HSEsol predicts that S10 Sn4 V1 in #164 (cell parameters taken from VSn4Se10) has a largest spin moment on one atom of 1.377 μB.
HSEsol predicts that Ca2NiN2 in I4/mmm (+2.4% shear strain between [001] and [110]) has a largest spin moment on one atom of 1.234 μB.